Computed values

crystal, case, theory, remark, effective charge of a metal atom over its polar displacement [e]
"an SnS-type monolayer of PbSnSe2 (Sn and Se above, Pb and Se below)", relaxed from a polar start, GGA-PBEsol, not checked against measurements, 5.5